Calculated properties

Ag2Y2SeSTe2 (#8) / MACE-MPA-0 (machine-learned potential) / energy of mixing ΔE_mix (reference states: YAgSeTe and YAgSTe, both in space group R-3m): 7.700 meV per atom